DFT results

Crystal  Symmetry  Theory  Density of states effective mass for electrons [mₑ]  Effective density of states in the conduction band at 300 K [cm⁻³]  Splitting between the lowest CB and the next like-spin CB [eV]  Valence-band density-of-states effective mass [mₑ]  Effective valence band density of states (300 K) [cm⁻³]  Valence-band separation Ev1 − Ev2 within the VBM spin channel [eV]
rhombohedral Rb₂MnFe(CN)₆  R-3m  r2SCAN  7.9  5.6e+20  0.02  31  4.4e+21  0.00